Calculated properties

Formula, Space group, System, Method, Remark, Result
(10-11)-oriented ScHfVAl3 surface, R3m, -, r2SCAN meta-GGA, -, surface energy 1.8 J m⁻²
ScSn3, Cmcm, (100) surface, "PET-MAD, on structures that it relaxed and DFT didn't", "on the ScSn2 side of (100), with the saddle 0.58 eV below the gas", "Ea(NH3(g) dissociative adsorption, MLIP//MLIP) 0.00 eV"
YCu3Au2, R3m, -, r2SCAN meta-GGA, -, volume 16 Å3/atom
BaZn3(NH2)3ClF4, P1, -, HSE06 hybrid DFT, -, computed electronic band gap 5.0 eV
(311)-oriented Hf3W3N surface, Fd-3m, -, r2SCAN meta-GGA, -, surface energy 2.8 J m⁻²
Ba2MgO3, C2/c, -, r2SCAN+rVV10, -, volume 17 Å3/atom
aluminium monotelluride, C2/m, Sb_Te, "the study of a defect (r2SCAN+rVV10, against HSE06's band edges)", -, "defect formation energy (DFE) with EF at the center of the band gap, under defect-favoring growth conditions 0.70 eV"
Na3Li2Cu5O6F2, P21/m, -, r2SCAN meta-GGA, -, G-modulus 30 GPa; Young's modulus 76 GPa
CdZnBe2Te4, Pc, -, r2SCAN+rVV10, -, heat of formation -0.5 eV per atom
In2IrO6, P42/mnm, -, r2SCAN+rVV10, -, heat of formation -1.3 eV per atom
Gd2Te2Se, R-3m, -, r2SCAN meta-GGA, -, bulk modulus K 19 GPa
TiVB2C, R3m, -, "a learned potential, on a structure that the potential relaxed and DFT didn't", -, "mean atomic volume of the structure optimised with a machine-learned potential and not with DFT 8.66 Å3/atom; MLFF formation energy E_form of the MLFF-optimised structure without DFT re-optimisation -0.791 eV per atom; MLP-predicted formation energy with respect to competing phases for a structure relaxed by the MLP only, without DFT 51 meV per atom"